Si: the Si(001) surface with 2 Sn and 1 H added, structure 36fc47 by PBEsol => energy change from the start 0.33 eV
HfO2: monoclinic HfO2 with 1 Ag, 1 F and 1 H added, in charge state +2, structure 6c94d6 by DFT (r2SCAN) => energy change from the start -1.47 eV